DFT results

When IrP8Rh3 in P1 is calculated with v2-sregTM, the optical absorption threshold at 10 per micron is 1.445 eV, the reflectivity R(λ = 589 nm) is 46.83 %, the n at 589 nm is 5.019, the 589 nm extinction coefficient is 1.237, the n at 193 nm is 1.872 and the 193 nm extinction coefficient is 2.356.
We ran HSEsol+SOC on Ca6FNSiSn in F-43m and found that its optical absorption threshold at 10 per micron is 1.264 eV, its reflectivity R(λ = 589 nm) is 35.22 %, its n at 589 nm is 3.474, its 589 nm extinction coefficient is 1.196, its n at 193 nm is 0.983 and its 193 nm extinction coefficient is 1.759.